Computed values

Ti3MnRh2 (space group P4/mmm), neutral Ti vacancy (8-fold site), 24-atom cell, from the pure elements by r2SCAN+rVV10 => E_f 1.92 eV